First-principles data

| Compound | Symmetry | Functional | Electron density of states mass [m_e] | Effective density of conduction states at 300 K [per cm³] | Distance to the next conduction band [eV] | Hole mass [m_e] | Hole density of states mass [m_e] | Effective density of valence states at 300 K [per cm³] |
|---|---|---|---|---|---|---|---|---|
| Ba3Y2O5Br2 | I4/mmm | r²SCAN | 0.65 | 1.3e+19 | 0.24 | 1.7 | 4.1 | 2.1e+20 |